DFT-PBE predicts that a neutral Mo-on-Re antisite (site 2 of 2) in Re3MoO12 (P4/mmm) (32-atom cell, from the pure elements) (remark: doubtful) has an E<sub>f</sub> of -1.21 eV.
DFT-PBE gives Ti substituting for Nb in HfNbW2C3 (R3m) (1 in 4) a substitutional energy of -0.15 eV.